DFT results

compound & symmetry & functional & result \\
\hline
monoclinic CsAuSiSe$_3$ & No. 12 & r2SCAN+rVV10 & hole mass (along b) 0.71 m_e; hole mass (at 13° from a) 0.87 m_e; hole mass (at 13° from the normal to the ab plane) 1.7 m_e \\
triclinic C$_{10}$H$_{10}$FNO$_3$S & No. 2 & r2SCAN+rVV10 & hole mass (at 15° from b) 1.8 m_e; hole mass (at 15° from c) 5.8 m_e \\
trigonal BaCd$_2$Sb$_2$ & No. 164 & r2SCAN+rVV10 & hole mass (in the ab plane) 0.24 m_e; hole mass (along c) 0.46 m_e \\
monoclinic CaTmAgTe$_3$ & No. 11 & r2SCAN+rVV10 & hole mass (along b) 0.18 m_e; hole mass (normal to the bc plane) 1.1 m_e; hole mass (along c) 2.3 m_e \\
monoclinic C$_5$H$_{12}$BaCl$_2$O$_{11}$P$_2$ & No. 12 & r2SCAN+rVV10 & hole mass (at 5° from the normal to the ab plane) 47 m_e \\
monoclinic C$_2$H$_7$ClN$_4$S & No. 14 & r2SCAN+rVV10 & hole mass (at 2° from c) 2.8 m_e; hole mass (along b) 3.9 m_e; hole mass (at 2° from the normal to the bc plane) 32 m_e \\
K3Y2USe6 & C2/m & r2SCAN+rVV10 & hole mass (along a) 7.0 m_e; hole mass (along b) 7.1 m_e \\
monoclinic LiZnF$_4$ & No. 14 & r2SCAN meta-GGA & hole mass (at 6° from [101]) 2.8 m_e; hole mass (at 3° from [10−1]) 3.8 m_e; hole mass (along b) 4.9 m_e \\
monoclinic Rb$_3$CrPu$_2$Se$_6$ & No. 12 & r2SCAN+rVV10 & hole mass (along b) 0.38 m_e; hole mass (at 4° from a) 0.82 m_e; hole mass (at 4° from the normal to the ab plane) 14 m_e \\
monoclinic BaFe$_4$InO$_7$ & No. 4 & r2SCAN+U & hole mass (along b) 12 m_e; hole mass (at 19° from the normal to the ab plane) 42 m_e \\
LaAlO3 & Cmcm & r2SCAN meta-GGA & hole mass (along c) 2.0 m_e; hole mass (along b) 3.8 m_e \\
CuAlW2O8 & P2/c & r2SCAN meta-GGA & hole mass (at 22° from [101]) 1.1 m_e; hole mass (along b) 1.5 m_e; hole mass (at 20° from [10−1]) 4.7 m_e \\